Simulation summary

1. triclinic C25H32N2O7 (space group P1, triclinic): r2SCAN+rVV10 shifted to the HSE06 gap refractive index n (λ → ∞) 1.64, ion-clamped dielectric constant 2.67, refractive index n (λ = 589 nm) 1.66, optical birefringence (λ → ∞) 0.080, birefringence (λ = 589 nm) 0.087, Abbe number 40